* an extra Be atom in hydrogenated amorphous silicon nitride (SiN:H) with 20% H, charge 0, mean over cells: HSE06 on r²SCAN geometries (remark: not checked against measurements; the glass is a bond-switching model; a lower path may be missing; may be too low, as a lower state was found; the guest binds to a flaw of the glass in some cells) Em (10 Å, from lowest-energy site) 3.05 eV
* Ti atom inserted into amorphous Al2O3, q = +3, mean over supercells: HSE06 on r²SCAN geometries (remark: not checked against measurements; a learned potential made the glass; a lower path may be missing) Em (10 Å, from lowest-energy site) 4.15 eV
* an extra Ir atom in amorphous Nb2O5, charge +1, mean over cells: DD-PBE0 on r²SCAN geometries (remark: not checked against measurements; a learned potential made the glass) Em (10 Å, from lowest-energy site) 2.36 eV
* an extra Ni atom in amorphous Y2Si2O7, charge 0, mean over cells: r2SCAN (remark: not checked against measurements; a learned potential made the glass; may be too low, as a lower state was found) Em (10 Å, from lowest-energy site) 1.75 eV
* Ag atom inserted into amorphous HfO2, q = 0, mean over supercells: r²SCAN+rVV10 on r²SCAN geometries (remark: not checked against measurements; a learned potential made the glass; a lower path may be missing; charge or spin leaves the guest in some cells; may be too low, as a lower state was found) Em (10 Å, from lowest-energy site) 2.79 eV